Simulation summary

formula  space group  functional  remark  formation energy per atom [eV atom⁻¹]
CuAsTe3  Cmc21  r2SCAN  -  0.0
Mn$_2$GeSe$_4$  I$\bar{4}$2m, tetragonal  SevenNet-0 (machine-learned potential)  not the ground state  -0.4
Bi$_2$Se$_3$O$_{10}$  C2/c, monoclinic  MACE-MPA-0 (machine-learned potential)  -  -1.1
Al$_4$Ti$_3$C$_6$  R$\bar{3}$m, rhombohedral  HSE06  -  -0.5
Ag$_6$AsPSe$_8$  Pm, monoclinic  r2SCAN  -  -0.1
CaIrO$_4$  P2$_1$/c, monoclinic  HSE06  doubtful: it includes the strain energy of another functional's geometry  -1.3
SrCo2GeN  Cmcm  HSE06  doubtful: it includes the strain energy of another functional's geometry  -0.1
TaRh$_2$Al  P4/mmm, tetragonal  BEEF-vdW  doubtful: it includes the strain energy of another functional's geometry  -0.8
PtTa2Te3Se3  Cm  SevenNet-0 (machine-learned potential)  doubtful: it includes the strain energy of another functional's geometry  -0.5
Al$_2$Ge$_2$O$_7$  C2/c, monoclinic  r2SCAN  -  -2.5
Mg$_2$ZnV$_2$O$_8$  C2/m, monoclinic  r2SCAN  -  -2.6
Rb$_2$CaZn$_2$S$_4$  C2/m, monoclinic  r2SCAN  -  -1.5
In6Ga2Te6SeS  P1  PBEsol  -  -0.3
La$_3$CrAlS$_7$  P6$_3$, hexagonal  LDA  doubtful: it includes the strain energy of another functional's geometry  -1.8
Mn$_2$Rh$_3$Ge  P$\bar{3}$m1, trigonal  BEEF-vdW  doubtful: it includes the strain energy of another functional's geometry  -0.4
Ba$_5$S$_4$Te  Immm, orthorhombic  r2SCAN  -  -2.3
SrHg$_2$InBi  C2/m, monoclinic  LDA  doubtful: it includes the strain energy of another functional's geometry  -0.4
W2AlInO8  C2/c  AM05  doubtful: it includes the strain energy of another functional's geometry  -2.1
HgTl  Pm$\bar{3}$m, cubic  PET-OMat-S (machine-learned potential)  -  0.0
Sr2Ag3Au3Ga8  Immm  r2SCAN  doubtful: it includes the strain energy of another functional's geometry  -0.3
AlTaO4  P2/c  MACE-MPA-0 (machine-learned potential)  -  -3.1
Lu$_3$In$_5$  Cmmm, orthorhombic  OFR2  doubtful: it includes the strain energy of another functional's geometry  -0.4
Na$_3$LiH$_4$Se$_4$  P2, monoclinic  PET-OMAD-S (machine-learned potential)  -  -0.6
Ti$_2$NbSn  Cmcm, orthorhombic  MACE-MPA-0 (machine-learned potential)  -  -0.3